At the r2SCAN+rVV10 level, a surface Cu atom (bonded to 9 Cu, and to F of the adsorbate; level with the adsorbate-free surface's top heavy atom; one of 3 alike) beside intact adsorbed MoF6 on bare Cu(111) slab (at a coverage of 1.14/nm²) shows a shortest Cu–Cu bond of 2.50 Å, a longest Cu–Cu bond length of 2.58 Å and a Cu–F bond length to the adsorbate of 2.07 Å.